Task: estimate the PET-OMAD-S (machine-learned potential) result for the yttrium scandium phosphide YSc3P4 [Pm-3m, no. 221].
Answer: volume 19 Å³/atom